Calculated properties

Task: estimate the LAK on r2SCAN geometries result for an In atom (bonded to 6 O; to 5 O without the defect; 3.28 Å from the defect) at interstitial H (charge +1; as a hydroxyl; nearest metals Ga at 2.3 Å, In at 2.8 Å, In at 2.9 Å, In at 3.2 Å and In at 3.3 Å) in a-InGaZnO₄ at a low density of 5.53 g/cm³ (remark: such values missed their lab check, which had only other elements; a learned potential made the glass).
Answer: quadrupole coupling C_Q of ¹¹⁵In 332 MHz

Task: estimate the HSE06 on r2SCAN geometries result for an In atom (bonded to 6 O; 3.98 Å from the defect) at an O vacancy (charge 0; the missing O was bonded to 3 In and 1 Ga; nearest metals In at 1.9 Å, In at 2.2 Å, In at 2.5 Å, Ga at 3.1 Å and Ga at 3.5 Å) in amorphous InGaO_x (In/Ga = 3/1) (remark: such values missed their lab check, which had only other elements; a learned potential made the glass; it may ionize in a larger cell; includes a lasting rearrangement of the glass; the sign means little, as η is near 1).
Answer: quadrupole coupling C_Q of ¹¹⁵In -184 MHz